According to PBE0, geikielite (MgTiO3) in No. 148 has a theoretical band gap of 6.06 eV. In the lab, it shows a band gap of 3.7 eV (298 K).